{"compound": "aqueous cleavage of the Mo-O bond of MoO2(OH)-OMoO2OH (a cluster model of MoO3) by oxalic acid", "system": "3 extra explicit H2O, [etchant] = 1 M, incoming ligand coordinates to the metal first", "method": "LC-ωPBE-D3(BJ)/SMD//B3LYP-D4", "remark": "this method missed its lab check; no saddle was found, so a constrained structure stands in for it; includes the metal's uptake of water; the metal may hold too few waters; forms with a further bridge, which can be much lower, were left out", "free energy of the second transition state (formation of the Mo–O bond) relative to the isolated reactants at 25 °C [kJ/mol]": 23.4}
{"compound": "the aqueous cleavage of the Si-O bond of Si(OH)-O at a corner of the cube Si8O12, whose other corners bear H (a cluster model of SiO2) by HF with H3O⁺", "system": "3 further explicit waters, etchant at 1 mol/L, its parts already together, associative path", "method": "PBE0-D3(BJ)/SMD//B3LYP-D4", "remark": "this method missed its lab check; in ωB97M-V/SMD it lies below a neighboring minimum, so is no barrier from that side", "ΔG_TS2 (Si-O breaking + H transfer, T = 25 °C, relative to the free reactants) [kJ/mol]": 66.9}
{"compound": "Si–O bond scission in SiF3-OSiH3, a molecular model of SiO2, via acidic hydrolysis with H3O⁺ in water", "system": "6 extra explicit H2O, [etchant] = 1 M, associative pathway", "method": "ωB97M-V/C-PCM//B3LYP-D4", "remark": "this method missed its lab check; in ωB97M-V/SMD it lies below a neighboring minimum, so is no barrier from that side; probably too high, as the hydronium must stay beside the bond", "TS2 free energy referenced to the free reactants (H-transfer step, T = 25 °C) [kJ/mol]": 46.1}
{"compound": "OH⁻ + N(CH3)4⁺ cleavage of SiH3-H at its Si-H bond in water", "system": "3 additional explicit water molecules, 1 M preassociated etchant, associative pathway", "method": "PBE0-D3(BJ)/SMD//B3LYP-D4", "remark": "this method missed its lab check; no saddle was found, so a constrained structure stands in for it", "ΔG_TS2 relative to the free reactants (Si-H breaking, T = 25 °C) [kJ/mol]": 45.5}
{"compound": "Ti–N bond cleavage in TiF3-NHTi(OH)3 (a cluster model of an oxidized titanium nitride surface) by H3PO4 in aqueous solution", "system": "3 extra explicit H2O, [etchant] = 1 M, incoming ligand coordinates to the metal first", "method": "ωB97M-V/SMD//B3LYP-D4", "remark": "this method missed its lab check; no saddle was found, so a constrained structure stands in for it; includes the metal's uptake of water; the metal may hold too few waters; forms with a further bridge, which can be much lower, were left out", "ΔG_TS2 relative to the free reactants (Ti-N breaking, T = 25 °C) [kJ/mol]": -76.2}
{"compound": "aqueous-phase scission of the Si–Si bond in SiH3-SiH3 (a molecular model of silicon) by NH3", "system": "direct mechanism with no adduct intermediate, 3 additional explicit waters, etchant concentration 1 mol/L", "method": "r2SCAN-D4/SMD//B3LYP-D4", "remark": "this method missed its lab check; no saddle was found, so a constrained structure stands in for it", "free energy of the second transition state (formation of the Si–O bond) relative to the isolated reactants at 25 °C [kJ/mol]": 145.2}
{"compound": "wet-etch step cleaving the Ge-H bond of Ge(SiH3)3-H (SiGe cluster model) with OH⁻ and N(CH3)4⁺ in water", "system": "3 additional explicit water molecules, 1 M preassociated etchant, direct pathway without adduct formation", "method": "r2SCAN-D4/SMD//B3LYP-D4", "remark": "this method missed its lab check; in ωB97M-V/SMD it lies below a neighboring minimum, so is no barrier from that side", "TS2 free energy referenced to the free reactants (H-transfer step, T = 25 °C) [kJ/mol]": 103.2}
{"compound": "aqueous cleavage of the Si-As bond of SiH2(OH)-AsH2 (a cluster model of arsenic-doped silicon) by acid hydrolysis with H3O⁺", "system": "3 extra explicit H2O, [etchant] = 1 M, associative pathway", "method": "PBE0-D3(BJ)/SMD//B3LYP-D4", "remark": "this method missed its lab check; no saddle was found, so a constrained structure stands in for it; in ωB97M-V/SMD it lies below a neighboring minimum, so is no barrier from that side; probably too high, as the hydronium must stay beside the bond", "free energy of the second transition state (formation of the Si–O bond) relative to the isolated reactants at 25 °C [kJ/mol]": 65.0}
{"compound": "the aqueous cleavage of the Si-O bond of Si(OH)2-O in the ring Si(OH)2O(SiH2O)4 (a cluster model of SiO2) by HF2⁻ with NH4⁺", "system": "3 further explicit waters, etchant at 1 mol/L, its parts already together, associative path", "method": "ωB97M-V/SMD//B3LYP-D4", "remark": "this method missed its lab check; in ωB97M-V/SMD it lies below a neighboring minimum, so is no barrier from that side", "TS2 free energy referenced to the free reactants (H-transfer step, T = 25 °C) [kJ/mol]": 28.9}